Relaxed structures from a DFT study of WOCl4 adsorbed on bare Mo(110)

They can include metastable forms and reference structures, such as a clean host or a free molecule. Learned potentials proposed many of the starting structures, and made any amorphous part.

A slab (Cl4Mo64OW), relaxed in r2SCAN+rVV10 with the first 32 atoms held:
70
Lattice="10.8912 0 0 -3.6304 10.2683 0 0 0 28" pbc="T T F"
Mo 0.908 1.284 5
Mo 3.63 1.284 5
Mo 6.353 1.284 5
Mo 9.076 1.284 5
Mo 0 3.851 5
Mo 2.723 3.851 5
Mo 5.446 3.851 5
Mo 8.168 3.851 5
Mo -0.908 6.418 5
Mo 1.815 6.418 5
Mo 4.538 6.418 5
Mo 7.261 6.418 5
Mo -1.815 8.985 5
Mo 0.908 8.985 5
Mo 3.63 8.985 5
Mo 6.353 8.985 5
Mo 0 0 7.223
Mo 2.723 0 7.223
Mo 5.446 0 7.223
Mo 8.168 0 7.223
Mo -0.908 2.567 7.223
Mo 1.815 2.567 7.223
Mo 4.538 2.567 7.223
Mo 7.261 2.567 7.223
Mo -1.815 5.134 7.223
Mo 0.908 5.134 7.223
Mo 3.63 5.134 7.223
Mo 6.353 5.134 7.223
Mo -2.723 7.701 7.223
Mo 0 7.701 7.223
Mo 2.723 7.701 7.223
Mo 5.446 7.701 7.223
Mo 3.64 1.283 9.447
Mo 6.364 1.286 9.447
Mo 9.077 1.298 9.448
Mo -1.806 8.976 9.446
Mo 0.883 9 9.431
Mo 3.658 9 9.44
Mo 0.902 1.277 9.471
Mo -0.017 3.849 9.452
Mo 2.7 3.838 9.451
Mo 5.448 3.855 9.457
Mo 8.16 3.861 9.457
Mo -0.904 6.405 9.466
Mo 1.811 6.386 9.463
Mo 4.541 6.404 9.453
Mo 7.258 6.433 9.468
Mo 6.362 8.996 9.458
Mo 2.721 7.784 11.485
Mo 2.71 0.006 11.59
Mo 5.389 0.022 11.614
Mo 8.157 0.028 11.611
Mo 1.798 2.533 11.55
Mo 4.564 2.527 11.571
Mo 7.293 2.54 11.582
Mo -0.91 2.605 11.579
Mo -1.803 5.129 11.601
Mo -2.688 7.693 11.593
Mo -0.035 7.752 11.619
Mo -3.61 10.249 11.554
Mo 3.64 5.088 11.663
Mo 6.39 5.104 11.658
Mo 0.921 5.163 11.692
Mo 5.429 7.659 11.719
O 2.293 5.517 13.256
W 3.679 6.759 13.717
Cl 1.726 8.414 13.71
Cl 5.095 4.709 13.83
Cl 5.051 9.017 13.793
Cl 3.919 6.912 16.039

A slab (Cl4Mo64OW), relaxed in r2SCAN+rVV10 with the first 32 atoms held:
70
Lattice="10.8912 0 0 -3.6304 10.2683 0 0 0 28" pbc="T T F"
Mo 0.908 1.284 5
Mo 3.63 1.284 5
Mo 6.353 1.284 5
Mo 9.076 1.284 5
Mo 0 3.851 5
Mo 2.723 3.851 5
Mo 5.446 3.851 5
Mo 8.168 3.851 5
Mo -0.908 6.418 5
Mo 1.815 6.418 5
Mo 4.538 6.418 5
Mo 7.261 6.418 5
Mo -1.815 8.985 5
Mo 0.908 8.985 5
Mo 3.63 8.985 5
Mo 6.353 8.985 5
Mo 0 0 7.223
Mo 2.723 0 7.223
Mo 5.446 0 7.223
Mo 8.168 0 7.223
Mo -0.908 2.567 7.223
Mo 1.815 2.567 7.223
Mo 4.538 2.567 7.223
Mo 7.261 2.567 7.223
Mo -1.815 5.134 7.223
Mo 0.908 5.134 7.223
Mo 3.63 5.134 7.223
Mo 6.353 5.134 7.223
Mo -2.723 7.701 7.223
Mo 0 7.701 7.223
Mo 2.723 7.701 7.223
Mo 5.446 7.701 7.223
Mo 0.906 1.261 9.426
Mo 6.363 1.301 9.432
Mo 9.082 1.301 9.441
Mo -0.918 6.407 9.43
Mo 4.551 6.433 9.442
Mo 7.253 6.419 9.448
Mo 3.637 1.279 9.461
Mo 0.014 3.841 9.47
Mo 2.719 3.853 9.463
Mo 5.443 3.858 9.45
Mo 8.172 3.851 9.455
Mo 1.788 6.397 9.455
Mo -1.811 8.976 9.459
Mo 0.918 8.98 9.469
Mo 3.625 9.006 9.457
Mo 6.339 8.988 9.456
Mo 2.63 0.037 11.62
Mo 8.146 0.001 11.61
Mo 10.869 0.021 11.552
Mo 1.838 2.524 11.622
Mo 4.601 2.548 11.581
Mo 7.27 2.576 11.567
Mo 9.973 2.558 11.576
Mo -1.799 5.123 11.559
Mo 3.656 5.099 11.607
Mo 6.319 5.132 11.589
Mo 2.748 7.694 11.644
Mo 5.51 7.652 11.626
Mo 8.131 7.706 11.578
Mo 5.411 0.102 11.704
Mo 0.838 5.168 11.651
Mo 0.051 7.657 11.668
Cl 2.204 4.167 13.506
Cl 4.244 8.572 13.613
O 1.768 10.178 13.706
W 1.461 8.386 13.768
Cl -0.976 8.688 13.794
Cl 1.689 6.925 15.512

A slab (Cl4Mo64OW), relaxed in rev-vdW-DF2 with the first 32 atoms held:
70
Lattice="10.9054 0 0 -3.6351 10.2817 0 0 0 28.0364" pbc="T T F"
Mo 0.909 1.286 5.007
Mo 3.635 1.286 5.007
Mo 6.361 1.286 5.007
Mo 9.088 1.286 5.007
Mo 0 3.856 5.007
Mo 2.727 3.856 5.007
Mo 5.453 3.856 5.007
Mo 8.179 3.856 5.007
Mo -0.909 6.426 5.007
Mo 1.817 6.426 5.007
Mo 4.544 6.426 5.007
Mo 7.27 6.426 5.007
Mo -1.817 8.997 5.007
Mo 0.909 8.997 5.007
Mo 3.635 8.997 5.007
Mo 6.361 8.997 5.007
Mo 0 0 7.232
Mo 2.727 0 7.232
Mo 5.453 0 7.232
Mo 8.179 0 7.232
Mo -0.909 2.57 7.232
Mo 1.817 2.57 7.232
Mo 4.544 2.57 7.232
Mo 7.27 2.57 7.232
Mo -1.817 5.141 7.232
Mo 0.909 5.141 7.232
Mo 3.635 5.141 7.232
Mo 6.361 5.141 7.232
Mo -2.727 7.711 7.232
Mo 0 7.711 7.232
Mo 2.727 7.711 7.232
Mo 5.453 7.711 7.232
Mo 3.605 1.267 9.447
Mo 7.291 6.465 9.431
Mo 0.892 1.288 9.466
Mo 6.353 1.291 9.472
Mo 9.07 1.297 9.477
Mo 0.003 3.845 9.476
Mo 2.722 3.84 9.467
Mo 5.461 3.856 9.452
Mo 8.191 3.858 9.459
Mo -0.897 6.421 9.466
Mo 1.82 6.417 9.462
Mo 4.557 6.421 9.482
Mo -1.822 9.005 9.486
Mo 0.912 8.994 9.46
Mo 3.643 8.998 9.471
Mo 6.341 9.012 9.453
Mo 6.453 5.175 11.545
Mo 8.162 7.741 11.549
Mo 10.867 0.003 11.608
Mo 4.531 2.525 11.605
Mo 9.991 2.558 11.604
Mo 0.943 5.148 11.61
Mo 0 7.691 11.609
Mo 2.627 7.762 11.586
Mo 4.558 10.212 11.61
Mo -0.926 10.28 11.556
Mo 1.8 10.267 11.6
Mo 7.215 2.511 11.724
Mo 1.808 2.636 11.688
Mo -1.791 5.084 11.654
Mo 3.61 5.191 11.688
Mo 5.39 7.713 11.691
O 5.055 6.017 12.952
W 5.49 4.07 13.621
Cl 3.402 2.579 13.85
Cl 7.769 5.33 13.834
Cl 6.847 2.144 14.213
Cl 5.047 4.737 15.827

A slab (Cl4Mo64OW), relaxed in vdW-DF2 with the first 32 atoms held:
70
Lattice="11.1831 0 0 -3.7277 10.5435 0 0 0 28.7504" pbc="T T F"
Mo 0.932 1.318 5.134
Mo 3.727 1.318 5.134
Mo 6.523 1.318 5.134
Mo 9.319 1.318 5.134
Mo 0 3.954 5.134
Mo 2.796 3.954 5.134
Mo 5.592 3.954 5.134
Mo 8.387 3.954 5.134
Mo -0.932 6.59 5.134
Mo 1.864 6.59 5.134
Mo 4.66 6.59 5.134
Mo 7.456 6.59 5.134
Mo -1.864 9.226 5.134
Mo 0.932 9.226 5.134
Mo 3.727 9.226 5.134
Mo 6.523 9.226 5.134
Mo 0 0 7.417
Mo 2.796 0 7.417
Mo 5.592 0 7.417
Mo 8.387 0 7.417
Mo -0.932 2.636 7.417
Mo 1.864 2.636 7.417
Mo 4.66 2.636 7.417
Mo 7.456 2.636 7.417
Mo -1.864 5.272 7.417
Mo 0.932 5.272 7.417
Mo 3.727 5.272 7.417
Mo 6.523 5.272 7.417
Mo -2.796 7.907 7.417
Mo 0 7.907 7.417
Mo 2.796 7.907 7.417
Mo 5.592 7.907 7.417
Mo 0.928 1.312 9.726
Mo 3.702 1.303 9.691
Mo 6.51 1.318 9.723
Mo 9.312 1.316 9.716
Mo 0 3.95 9.704
Mo 5.603 3.948 9.713
Mo 8.399 3.927 9.674
Mo 2.794 3.964 9.685
Mo -0.934 6.592 9.725
Mo 1.855 6.6 9.703
Mo 4.669 6.593 9.731
Mo 7.468 6.632 9.685
Mo -1.861 9.231 9.746
Mo 0.943 9.237 9.682
Mo 3.744 9.223 9.716
Mo 6.497 9.226 9.668
Mo 6.658 5.241 11.843
Mo 5.56 0.023 11.905
Mo 1.819 2.677 11.93
Mo 10.175 2.712 11.895
Mo -1.802 5.238 11.927
Mo 1.035 5.212 11.909
Mo 2.666 7.957 11.877
Mo 8.267 7.987 11.89
Mo -0.822 10.536 11.902
Mo 4.707 10.463 11.89
Mo 7.388 10.502 11.944
Mo 7.484 2.573 12.043
Mo 4.682 2.704 11.964
Mo 3.629 5.319 11.984
Mo 5.545 7.836 12.021
Mo 0.019 7.893 11.966
O 5.203 5.999 13.297
Cl 1.512 0.881 13.898
W 5.664 4.061 13.919
Cl -1.586 7.044 13.904
Cl 7.347 2.533 14.725
Cl 4.372 4.282 15.901

A slab (Cl4Mo64OW), relaxed in rev-vdW-DF2 with the first 32 atoms held:
70
Lattice="10.9054 0 0 -3.6351 10.2817 0 0 0 28.0364" pbc="T T F"
Mo 0.909 1.286 5.007
Mo 3.635 1.286 5.007
Mo 6.361 1.286 5.007
Mo 9.088 1.286 5.007
Mo 0 3.856 5.007
Mo 2.727 3.856 5.007
Mo 5.453 3.856 5.007
Mo 8.179 3.856 5.007
Mo -0.909 6.426 5.007
Mo 1.817 6.426 5.007
Mo 4.544 6.426 5.007
Mo 7.27 6.426 5.007
Mo -1.817 8.997 5.007
Mo 0.909 8.997 5.007
Mo 3.635 8.997 5.007
Mo 6.361 8.997 5.007
Mo 0 0 7.232
Mo 2.727 0 7.232
Mo 5.453 0 7.232
Mo 8.179 0 7.232
Mo -0.909 2.57 7.232
Mo 1.817 2.57 7.232
Mo 4.544 2.57 7.232
Mo 7.27 2.57 7.232
Mo -1.817 5.141 7.232
Mo 0.909 5.141 7.232
Mo 3.635 5.141 7.232
Mo 6.361 5.141 7.232
Mo -2.727 7.711 7.232
Mo 0 7.711 7.232
Mo 2.727 7.711 7.232
Mo 5.453 7.711 7.232
Mo 0.91 1.262 9.439
Mo 6.372 1.3 9.442
Mo -0.918 6.417 9.441
Mo 3.642 1.28 9.47
Mo 9.094 1.303 9.454
Mo 0.014 3.845 9.483
Mo 2.721 3.858 9.472
Mo 5.45 3.864 9.46
Mo 8.182 3.856 9.465
Mo 1.79 6.407 9.468
Mo 4.555 6.44 9.452
Mo 7.263 6.428 9.46
Mo -1.812 8.987 9.469
Mo 0.919 8.991 9.484
Mo 3.629 9.016 9.465
Mo 6.346 8.999 9.466
Mo 2.633 0.034 11.636
Mo 8.158 0 11.618
Mo 10.882 0.018 11.568
Mo 1.845 2.532 11.636
Mo 4.609 2.552 11.589
Mo 7.282 2.581 11.584
Mo 9.989 2.56 11.589
Mo -1.807 5.136 11.575
Mo 3.658 5.099 11.619
Mo 6.33 5.136 11.604
Mo 5.515 7.656 11.638
Mo 8.142 7.709 11.584
Mo 5.416 0.104 11.713
Mo 0.833 5.18 11.662
Mo 0.048 7.675 11.692
Mo 2.756 7.705 11.657
Cl 2.179 4.189 13.525
Cl 4.259 8.577 13.633
O 1.804 10.21 13.722
W 1.488 8.407 13.797
Cl -0.95 8.727 13.816
Cl 1.705 6.934 15.546

A slab (Cl4Mo64OW), relaxed in vdW-DF2 with the first 32 atoms held:
70
Lattice="11.1831 0 0 -3.7277 10.5435 0 0 0 28.7504" pbc="T T F"
Mo 0.932 1.318 5.134
Mo 3.727 1.318 5.134
Mo 6.523 1.318 5.134
Mo 9.319 1.318 5.134
Mo 0 3.954 5.134
Mo 2.796 3.954 5.134
Mo 5.592 3.954 5.134
Mo 8.387 3.954 5.134
Mo -0.932 6.59 5.134
Mo 1.864 6.59 5.134
Mo 4.66 6.59 5.134
Mo 7.456 6.59 5.134
Mo -1.864 9.226 5.134
Mo 0.932 9.226 5.134
Mo 3.727 9.226 5.134
Mo 6.523 9.226 5.134
Mo 0 0 7.417
Mo 2.796 0 7.417
Mo 5.592 0 7.417
Mo 8.387 0 7.417
Mo -0.932 2.636 7.417
Mo 1.864 2.636 7.417
Mo 4.66 2.636 7.417
Mo 7.456 2.636 7.417
Mo -1.864 5.272 7.417
Mo 0.932 5.272 7.417
Mo 3.727 5.272 7.417
Mo 6.523 5.272 7.417
Mo -2.796 7.907 7.417
Mo 0 7.907 7.417
Mo 2.796 7.907 7.417
Mo 5.592 7.907 7.417
Mo 0.95 1.301 9.666
Mo 3.744 1.304 9.717
Mo 6.529 1.335 9.673
Mo 9.337 1.315 9.729
Mo 0.012 3.934 9.725
Mo 2.79 3.955 9.722
Mo 5.581 3.964 9.708
Mo 8.385 3.958 9.703
Mo -0.945 6.58 9.68
Mo 1.832 6.574 9.722
Mo 4.659 6.588 9.677
Mo 7.434 6.598 9.71
Mo -1.848 9.214 9.719
Mo 0.957 9.21 9.712
Mo 3.732 9.244 9.72
Mo 6.522 9.224 9.725
Mo 2.755 0.037 11.862
Mo 8.326 0.073 11.897
Mo -0.926 2.634 11.867
Mo 1.904 2.598 11.928
Mo 4.742 2.615 11.874
Mo 7.476 2.663 11.881
Mo 9.316 5.249 11.865
Mo 0.849 5.28 11.919
Mo 3.761 5.251 11.943
Mo 6.471 5.305 11.899
Mo -2.765 7.853 11.868
Mo 2.825 7.874 11.945
Mo -3.672 10.527 11.926
Mo 5.628 0.046 12.037
Mo 0.011 7.857 12.039
Mo 5.605 7.879 11.959
Cl 2.178 4.323 13.925
Cl 5.938 9.675 13.919
O 1.9 10.436 14.147
W 1.63 8.634 14.198
Cl -0.614 7.79 14.658
Cl 2.784 7.439 15.837
